| compound | case | functional | isotropic hyperfine coupling constant for ⁹Be [MHz] | ⁹Be anisotropic hyperfine parameter b (A∥ = a + 2b) [MHz] | ⁹Be nuclear quadrupolar coupling constant CQ [MHz] | Voronoi spin population of the atom [electrons] |
|---|---|---|---|---|---|---|
| monoclinic Ga2O3 | pair made of Be replacing Ga and In replacing Ga, charge +1, spin 1, on the Ga site with 4 O at a mean 1.84 Å and the Ga site with 6 O at a mean 2.00 Å, about C1 symmetry, nucleus: Be with 4 O at 1.60 to 1.76 Å, part of the defect, 1.76 Å from the atom with the most spin | PBEsol on HSE06 geometries | 2.39 | 0.41 | -0.71 | -0.011 |